DFT results

When PbBrI (space group R-3m) (+1% biaxial strain in the (0001) plane) is calculated with HSE06+D3, the calculated band gap is 2.9 eV.

We ran LDA on Ti2AlC MAX phase (space group P6_3/mmc) and found that its V/N is 13 Å³/atom.

We ran r²SCAN on BaPd2Cu3 (space group P6/mmm) (at the lattice parameters of BaNi2Cu3) and found that its electronic density of states near the Fermi level (within about 0.2 eV) is 0.253 states/eV per atom, its direction-averaged Drude plasma frequency is 4.966 eV, its bare in-plane plasma frequency ω_p,ab is 4.963 eV, its c-axis unscreened plasma energy is 4.972 eV, its orientationally averaged ρλ figure of merit is 15.07 10⁻¹⁶ Ω m² and its basal-plane ρλ is 14.40 10⁻¹⁶ Ω m².

We ran r2SCAN+D3(BJ) on K3TaS2Se2 (space group Fmm2) and found that its average electronic part of the relative permittivity is 3.716 and its orientationally averaged refractive index in the long-wavelength limit is 1.928.